DFT results

a Ga vacancy near the interface of SiO2 on the polar faces of GaN, 3.3 Å into the GaN from interface 1, the Ga face, (0001), of GaN against SiO2 | hybrid DFT (HSE06) (remark: one site in one model; this method missed its lab check) | energy of the 0/-1 transition level relative to the valence-band edge of GaN: 1.10 eV | energy of the -1/-2 transition level relative to the valence-band edge of GaN: 1.66 eV | energy of the -2/-3 transition level relative to the valence-band edge of GaN: 2.19 eV
AlAs, point defect Se_As, charge +1, atom: Al with 3 As at 2.44 Å and 1 Se at 2.55 Å, 2.6 Å from the defect | HSE06 ΔSCF on r2SCAN geometries (remark: such values missed their lab check, which had only other elements; one k-point can split like atoms by about 0.3 eV) | ΔBE(Al 2p) vs. defect-free bulk: 0.79 eV
tetragonal rutile O₂Sn, Sb_Sn–Zn_Sn center, charge +1, spin 1, about C1 symmetry, nucleus: O with 2 Sn at 2.14 to 2.16 Å and 1 Zn at 2.29 Å, with the most spin | DD-PBE0 on HSE06 geometries | a_iso(¹⁷O): -25.0 MHz | anisotropic part b of the ¹⁷O hyperfine interaction (A∥ = a_iso + 2b): -67.1 MHz | ¹⁷O quadrupole coupling constant: -14.2 MHz | net spin within the atom's Voronoi cell: 0.926 electrons
single Zr atom adsorbed at the B step edge (triangular microfacet) of Rh(111) | transition-state theory on r2SCAN+rVV10 with PBEsol's prefactor (remark: this method missed its lab check on barriers; the slab's magnetism may be an artefact) | terrace diffusion hop rate per path at 25 °C: 1.7e+07 s⁻¹ | terrace diffusion hop rate per path at 100 °C: 1.8e+08 s⁻¹ | terrace diffusion hop rate per path at 250 °C: 2.6e+09 s⁻¹ | terrace diffusion hop rate per path at 400 °C: 1.2e+10 s⁻¹
V_O near the Al₂O₃/GaAs(001) interface (As-terminated GaAs), 2.5 Å deep in a-Al₂O₃ from interface 1 (top As-terminated (001) surface of GaAs), 3-fold Al-coordinated site | hybrid DFT (HSE06) (remark: one site in one model; one charge is only metastable; this method missed its lab check; includes rebonding) | trap energy ET − Ev in GaAs band-edge reference, vertical transition +1 → 0: 0.46 eV | ionic relaxation energy in charge state 0 after a vertical transition from charge state +1: 1.16 eV | ΔQ (+1/0): 3.5 amu^½ Å
initially clean m-ZrO₂(001) with 5.6 HCl/nm² adsorbed (rearranged structure), surface unit cell of 1.07 nm² | r2SCAN+rVV10 (remark: a rebuilt layer, which a real surface needn't reach; from a provisional projection) | mean ICOHP per Cl–Zr bond, added Cl with 2 Zr neighbours: -2.34 eV | average Cl–Zr ICOBI of added Cl atoms coordinated to 2 Zr: 0.39
extra H₂O molecule, whole or dissociated into two OH groups, in amorphous In-Ga oxide (In:Ga = 1:5), EF = E_CBM, with H2O(g) as reference | hybrid DFT (HSE06) (remark: a learned potential made the glass; not checked against measurements, and a related check on crystals missed; without dispersion) | standard deviation of the hydroxyl-pair formation energy over sites neighbouring voids, charge 0: 0.29 eV | site-to-site scatter (1σ) of the formation energy next to voids, q = 0, molecular: 0.22 eV
cubic NTi [Fm-3m, #225], boron atoms randomly occupying nitrogen lattice sites, 6% of N sites, equivalent to 2.9 per 100 total lattice sites | DFT-PBEsol | minimum B–B nearest-neighbor distance: 2.97 Å | d_min(B–N): 2.98 Å | d_min(B–Ti): 2.12 Å | minimum N–N nearest-neighbor distance: 2.94 Å | d_min(N–Ti): 2.08 Å | minimum Ti–Ti nearest-neighbor distance: 2.94 Å
alpha-quartz GeO2 [P3121], Y on Ge's site, charge 0, spin 1/2, about C1 symmetry, nucleus: Ge with 4 O at 1.74 Å, 3.69 Å from the atom with the most spin | hybrid DFT (HSE06) (remark: a lower, rearranged state exists) | net spin within the atom's Voronoi cell: 0.000 electrons
Hf₂Si₂O₅N₂ glass, reaction Si-O + NH3 → Si-NH2 + H-O of one molecule with one Si-O bond, scission of a representative 1.6 Å Si–O bond, attacked Si attached to 2 O and 2 N, leaving-group O to 1 Si and 2 Hf at 94° and 154° relative to the scissile bond | r2SCAN+rVV10 (remark: this method missed its lab check on reaction energies; a learned potential made the glass; other bonds change too; the search is unsure in glasses with a metal) | ΔG_rxn (25 °C, each gas at 1 bar): 1.45 eV | ΔG_rxn (400 °C, each gas at 1 bar): 2.13 eV | ΔG_rxn (900 °C, each gas at 1 bar): 3.01 eV
polar o-phase (Pca21) HfO₂ (100) film with 6 layers of metal ions and vacuum on both sides, polar axis along c, 1×2 cell, no passivation, 2 Hf replaced by In with 1 vacant O site(s) per 51 Å² cell, dopants in the middle layers | PBEsol on r2SCAN+rVV10 geometries (remark: not checked against measurements; the doped film is only metastable; includes a rearrangement of a face) | ΔE_sol per In, C-type In₂O₃ → m-HfO₂: 0.829 eV per In | magnitude of the change in the vacuum-level step ΔE_vac due to doping: 0.33 eV
2H-MoSe₂ (P63/mmc) doped on the Se site to O/(O + Se) = 6.25% (2.0×10²¹ cm⁻³), layered bulk, neutral dopants in a periodic supercell, undoped r2SCAN+rVV10 lattice parameters, without SOC | r2SCAN on r2SCAN+rVV10 geometries (remark: not checked against measurements) | electron–dopant scattering potential (rms matrix element × cell volume) for states 1.10 Å⁻¹ apart and 0.03 eV from the band edge: 27 eV Å³
cubic AlRu [Pm-3m, #221], point defect La_Al | DFT (r2SCAN) | QTAIM atomic charge q(La): 0.71 e | μ(La): 0 μB | trace of the relaxation volume tensor: 12.1 Å^3 | shortest La-Ru interatomic distance: 2.63 Å | shortest La-Al interatomic distance: 3.09 Å
reaction 5 Ti(C6H6)2(g) + 3 SiH3CH3(g) → Ti5Si3(s) + 10 C6H6(g) + 3/2 C2H4(g) + 6 H2(g) | ωB97M-V with measured sublimation enthalpies and rev-vdW-DF2's formation energy of the solid (remark: this method missed its lab check) | enthalpy of reaction at 298 K: -8.07 eV
adsorbed W monomer on Al(111) with a quarter monolayer of W alloyed into the top layer | r2SCAN+rVV10 (remark: this method missed its lab check on metal adatoms; the adatom is partly embedded, or the surface buckles under it; the added element's arrangement is assumed) | energy change on adsorbing an isolated atom on the surface (negative if bound): -5.144 eV
Si₃H₈_ad → SiH₃SiH₂_ad + SiH₃_ad on Cl-precovered NbSi₂(10-12) (Si-term., 9.1 Cl_ad/nm²), 1.53 nm² surface supercell | harmonic transition-state theory on rev-vdW-DF2 (remark: this method missed its lab check on clean surfaces' barriers; the layer has a lower arrangement that the search missed; the surface itself rearranges; the layer rearranges into a higher form than its reference, and a lower one may exist; the search may have missed a lower arrangement of the layer; may include a further rebuilding of the surface; getting through the layer probably has a higher barrier; only an estimate, as no saddle converged) | log10 γ (reaction probability per gas-phase collision with the surface, no blocking by the layer, 300 °C): -15.8
bare cubic TaN(100), distorted, W atom (bonded to 6 F, and to N and Ta of the surface) of intact adsorbed WF6, coverage 0.65 per nm² | r2SCAN on r2SCAN+rVV10 geometries (remark: the thin slab distorts; the surface is metastable, as it has a lower form; a lower magnetic state wasn't used; a bond of the surface opens) | ground-state partial charge on W from Bader analysis: 2.25 e | Bader charge of W with the core hole (hole charge included): 1.95 e | ΔN_Bader of the adsorbate (core-hole state minus ground state, overestimates charge transfer): 1.13
hydroxylated α-cristobalite SiO₂(101) (single silanols, 4.9 OH/nm²), reaction O-Nb(OEt)4* + H2O → O-Nb(OH)(OEt)3* + EtOH (co-reactant's ligand exchange; following O-H* + Nb(OEt)5 → O-Nb(OEt)4* + EtOH; the grafted Nb is bonded to one O and one OH of the surface), 1.63 nm² surface cell | transition-state theory on HSE06-D3(BJ)//r2SCAN+rVV10 (remark: r2SCAN+rVV10 missed its lab check on barriers; the products lie above the transition state) | log10(kf/s⁻¹) at 100 °C starting from the adsorbed pre-reaction complex: 10.2 | log10(kf/s⁻¹) at 200 °C starting from the adsorbed pre-reaction complex: 10.6 | log10(kf/s⁻¹) at 300 °C starting from the adsorbed pre-reaction complex: 11.0 | log10(kf/s⁻¹) at 400 °C starting from the adsorbed pre-reaction complex: 11.2
the gas-phase insertion SiH(N(CH3)2)3 + SiCl2 → CH3N(CH3)Si(N(CH3)2)(SiHCl2)N(CH3)CH3 | ωB97X-D3(BJ) | activation entropy ΔS‡ at 298 K and 1 bar for the singlet pathway from isolated reactants: -177.5 J/(mol K) | ZPE correction to the singlet barrier height measured from the isolated reactants: 5.9 kJ mol⁻¹
wet chemical oxidation of the Cd-Se bond in CdSe (cluster model Cd(OH)(H₂O)₂-SeH) by aqueous Br₂, 3 more waters included explicitly, 1 mol dm⁻³ etchant, oxidation proceeds stepwise | ωB97M-V/SMD//B3LYP-D4 (remark: this method missed its lab check; rough, as its top isn't a saddle; the metal has fewer neighbors than in many solids, so may react far more easily than its film; the metal may hold too few waters; ωB97M-V's barriers on metals are below measured ones) | gas-phase electronic contribution to the activation free energy at 25 °C: -159.7 kJ mol⁻¹ | continuum solvation component of the Gibbs free energy barrier at 25 °C: 91.9 kJ mol⁻¹ | ΔZPVE term in ΔG‡ (25 °C): 14.5 kJ mol⁻¹ | thermal enthalpy contribution to the Gibbs free energy of activation at 25 °C: -7.4 kJ mol⁻¹ | −TΔ‡S (25 °C): 72.0 kJ mol⁻¹
cubic O₃Y₂, point defect Sc_Y, Y site in a shell of 6 O, mean radius 2.28 Å, charge states 0 and -1 with net moments of 0 μB and 1 μB respectively | DFT (r2SCAN) (remark: the host also self-traps holes; from an extrapolated curve; such barriers missed their lab check, and real ones can be far lower) | activation barrier for capture of a hole at charge -1, Marcus model: 2.31 eV
BCl₃ on unpassivated, bare Re(0001), molecular adsorption, coverage 0.95 nm⁻² | vdW-DF2 (remark: the same calculation in r2SCAN+rVV10 missed its lab check; at best metastable, as a reacted form is lower in r2SCAN+rVV10) | Ead (negative values indicate attraction to the surface): -0.67 eV
gas-phase dissociative electron attachment e⁻ + InH(NMe3) → In(NMe3)⁻ (as loosely held pieces) + H | PBE0-D3(BJ)//ωB97X-D3(BJ) (remark: not checked against measurements) | thermodynamic threshold (T = 0 K): 2.36 eV
AlN, Ga_Al–Nᵢ center, charge +2, spin 1/2, about C1 symmetry, nucleus: N with 1 N at 1.18 Å and 1 Al at 1.94 Å, part of the defect and with the most spin | r2SCAN on HSE06 geometries | ¹⁴N NQCC: 4.81 MHz | net spin within the atom's Voronoi cell: 0.559 electrons